Computed values

When neutral Zr on the Hf site (site 1 of 2) in tetragonal ordered Hf0.75Zr0.25O2 [I-42m] (24-atom cell, from the pure elements) is calculated with SevenNet-l3i5+D3(BJ) (machine-learned potential), the formation energy is 0.6 eV.
We ran DFT (PBE) on neutral O at an interstitial site in tetragonal silicon (Si) [I4_1/amd] (under +1% of biaxial strain in the (001) plane, 32-atom cell, from the pure elements) (remark: doubtful) and found that its formation energy is -2.4 eV.
When a neutral S interstitial in KLuS2 [R-3m] (28-atom cell, from the pure elements) is calculated with MACE-MPA-0 (machine-learned potential), the formation energy is 1.5 eV.
We ran LAK on a neutral O interstitial in Mg [Fm-3m] (27-atom cell, from the pure elements) (remark: doubtful: it includes the strain energy of another functional's geometry) and found that its formation energy is -4.2 eV.
We ran DFT (PBE) on a neutral Te vacancy in a sheet of HfTe2 (36-atom cell, Te-rich) (remark: doubtful: it includes the strain energy of another functional's geometry) and found that its formation energy is 2.4 eV.
When a neutral Mg vacancy defect (site 1 of 2) in tetragonal Mg2SnSiN4 [I-4] (32-atom cell, from the pure elements) is calculated with DFT (PBE), the formation energy is 5.3 eV.
We ran DFT (LDA) on neutral N at an interstitial site in C15 SrPd2 (24-atom cell, Pd-rich) (remark: doubtful: it includes the strain energy of another functional's geometry) and found that its formation energy is 0.3 eV.
When a neutral Pd vacancy in LaPd2As2 [I4/mmm] (25-atom cell, from the pure elements) is calculated with DFT (PBE), the formation energy is 0.5 eV.
We ran SevenNet-l3i5 (machine-learned potential) on a neutral Zn vacancy defect in orthorhombic Mg5ZnO6 [Amm2] (48-atom cell, from the pure elements) and found that its formation energy is 4.9 eV.
When a neutral Ga vacancy defect in θ-CuGa2 (24-atom cell, Ga-rich) is calculated with PET-OMAD-S (machine-learned potential), the formation energy is 0.8 eV.
When a neutral Sn vacancy defect in monoclinic SnGeSb2Te5 [Cm] (36-atom cell, from the pure elements) is calculated with DFT (r2SCAN), the formation energy is 1.2 eV.
We ran PBE+D4 on a neutral Te interstitial in Cd2STe [R3m] (28-atom cell, from the pure elements) and found that its formation energy is 1.5 eV.
When a neutral Ge vacancy defect in rutile germania [P4_2/mnm] (24-atom cell, O-rich) is calculated with MACE-MPA-0+D3(BJ) (machine-learned potential), the formation energy is 5.5 eV.
When neutral Cu on the Al site (8-fold site) in orthorhombic IrCu2Al3 [Cmmm] (24-atom cell, from the pure elements) is calculated with DFT (PBEsol), the formation energy is 0.7 eV.
We ran DFT (r2SCAN) on a neutral O vacancy defect (site 4 of 6) in trigonal MgCd3Zn2O6 [P3m1] (36-atom cell, from the pure elements) and found that its formation energy is 3.6 eV.
We ran LAK on neutral H at an interstitial site in orthorhombic ordered Ga0.125Al0.875N [Pmm2] (32-atom cell, from the pure elements) (remark: doubtful: it includes the strain energy of another functional's geometry) and found that its formation energy is 4.0 eV.
When a neutral Si-on-Ti antisite (site 3 of 3) in NbTi3Si3Ge [Pm] (32-atom cell, from the pure elements) is calculated with DFT (PBEsol), the formation energy is 1.3 eV.
We ran optB86b-vdW on a neutral Bi vacancy defect in cubic Au2Bi [Fd-3m] (24-atom cell, Bi-rich) (remark: doubtful: it includes the strain energy of another functional's geometry) and found that its formation energy is 1.4 eV.
When a neutral Al vacancy defect (site 1 of 2) in rhombohedral InGaAl2O6 [R3] (40-atom cell, from the pure elements) is calculated with LAK (remark: doubtful: it includes the strain energy of another functional's geometry), the formation energy is 12.6 eV.
When neutral Cd on the Hg site (site 2 of 3) in trigonal Cd2Hg3ZnTe6 [P3m1] (36-atom cell, from the pure elements) is calculated with MACE-MPA-0 (machine-learned potential), the formation energy is -0.6 eV.
We ran DFT (PBE) on neutral N on the Sc site (site 2 of 2) in monoclinic Y2Sc3N5 [C2/m] (30-atom cell, from the pure elements) (remark: doubtful: it includes the strain energy of another functional's geometry) and found that its formation energy is 8.5 eV.
When neutral Li at an interstitial site in monoclinic ordered Ge0.1Si0.9 [Cm] (30-atom cell, Si-rich) is calculated with DFT (PBE) (remark: doubtful: it includes the strain energy of another functional's geometry), the formation energy is 0.3 eV.
When a neutral Sc vacancy defect (site 1 of 2) in monoclinic ordered Sc0.75Al0.25N [C2/m] (32-atom cell, from the pure elements) is calculated with DFT (PBEsol), the formation energy is 9.1 eV.
We ran optB88-vdW on neutral Sc on the In site (site 2 of 3) in orthorhombic ordered Sc0.5In0.5N [Amm2] (24-atom cell, from the pure elements) (remark: doubtful: it includes the strain energy of another functional's geometry) and found that its formation energy is -4.9 eV.
When a neutral H interstitial in B20 PtAl [P213] (32-atom cell, from the pure elements) is calculated with DFT (PBE), the formation energy is 0.8 eV.
When a neutral S vacancy defect (site 1 of 3) in trigonal ordered ZnS0.75Se0.25 [P3m1] (32-atom cell, from the pure elements) is calculated with MACE-MPA-0 (machine-learned potential), the formation energy is 3.9 eV.
When a neutral O vacancy (site 2 of 5) in MgZn4O5 [Cm] (30-atom cell, from the pure elements) is calculated with DFT (PBE), the formation energy is 4.7 eV.
We ran DFT (PBEsol) on a neutral Si vacancy defect (4-fold site) in orthorhombic ordered Ge1.5Si1.5N4 [Imm2] (28-atom cell, from the pure elements) (remark: doubtful: it includes the strain energy of another functional's geometry) and found that its formation energy is 8.8 eV.
When a neutral O vacancy defect (site 3 of 4) in rooseveltite (bismuth arsenate) (24-atom cell, from the pure elements) is calculated with WC (remark: doubtful: it includes the strain energy of another functional's geometry), the formation energy is 1.4 eV.
When a neutral Nb vacancy defect in hexagonal ordered Ta0.5Nb0.5C [P-6m2] (32-atom cell, from the pure elements) is calculated with DFT (r2SCAN) (remark: doubtful), the formation energy is 4.6 eV.
When a neutral Te vacancy defect in paratellurite (tellurium dioxide) (24-atom cell, Te-rich) is calculated with DFT (PBE), the formation energy is 5.2 eV.
When a neutral H interstitial in CsRb3H4 [Pm-3m] (32-atom cell, from the pure elements) is calculated with DFT (r2SCAN) (remark: doubtful: it includes the strain energy of another functional's geometry), the formation energy is 1.2 eV.